{"compound": "non-crystalline InGaZnO4 formed by cooling at 270 kelvin per picosecond", "system": "In atom (bonded to 6 O; 2.70 Å from the defect) at interstitial H (charge +1; as a hydroxyl; nearest metals In at 2.5 Å, Zn at 2.5 Å, Zn at 2.7 Å, Zn at 2.7 Å and In at 2.7 Å)", "method": "DFT-r2SCAN", "remark": "not checked against measurements; a learned potential made the glass; without the cell's charged background, about 0.2 eV higher per unit of positive charge; with the core hole its sign may differ", "initial-state ΔBE(In 1s) vs. the In mean in the defect-free film [eV]": 0.59, "initial-state contribution to the In 1s binding energy shift, referenced to the same atom with no defect present [eV]": 0.30}